Hf3Sb (I-4): calculated and measured properties

Density
- calculated, r2SCAN+rVV10: 12.42 g/cm³
- calculated, GGA-PBEsol: 12.6 g/cm³
- calculated, r²SCAN: 12.28 g/cm³
- experiment: 12.37 g/cm³ (Fe3P type, X-ray density, X-ray powder diffraction)

Lattice constant a
- calculated, r²SCAN: 11.2 Å
- experiment: 11.19 Å (Fe3P type, X-ray powder diffraction)

Lattice constant c
- calculated, r²SCAN: 5.663 Å
- experiment: 5.636 Å (Fe3P type, X-ray powder diffraction)